Simulation summary

Within r²SCAN on HSE06 geometries, Hᵢ-C(B) in c-boron nitride (charge -1, spin 1/2, about Cs symmetry, nucleus: B with 4 N at 1.53 to 1.57 Å, 2.21 Å from the atom with the most spin, mean of 2 alike) (remark: this charge is never the stable one) is found to have a ¹¹B nuclear quadrupole coupling eQV_zz/h of -0.24 MHz and a site spin magnetisation (Voronoi-cell integration) of 0.011 electrons.